trigonal TaNb2HfC4 (space group P3m1, trigonal) by PBEsol+DMFT -> theoretical band gap 0.0 eV
monoclinic Zr2TaSe4Te2 (space group C2/m, monoclinic) by r2SCAN -> theoretical band gap 0.0 eV
cubic Cd2Ta2O7 (space group Fd-3m, cubic) by DD-r2SCANH -> theoretical band gap 4.2 eV; vs experiment: band gap = 3.35 eV
triclinic Ba2Sb3AsBi2 (space group P1, triclinic) by HSE06 -> theoretical band gap 0.4 eV
tetragonal CsKRb2Mg4P4 (space group I4mm, tetragonal) by TASK -> theoretical band gap 3.3 eV
SrAuSn2Si (space group I4mm) by r2SCAN+rVV10 -> theoretical band gap 0.0 eV
tetragonal BeCaSnSiP4 (space group I-4, tetragonal) by HISS -> theoretical band gap 2.1 eV
rhombohedral HfTaTi3Ir (space group R3m, rhombohedral) by r2SCAN+rVV10 -> theoretical band gap 0.0 eV
tetragonal Cu2ZnSnS4 (space group P-42m, tetragonal), (001)-plane biaxial strain: -1.2% by HSE06 -> theoretical band gap 1.2 eV
monoclinic CaSnCl4 (space group C2/m, monoclinic) by HSE06 -> theoretical band gap 3.8 eV
HgIn4P4Se (space group R3m) by DD-r2SCANH+SOC -> theoretical band gap 1.0 eV
trigonal Ga3AlPAs3 (space group P3m1, trigonal) by HSE06 -> theoretical band gap 1.6 eV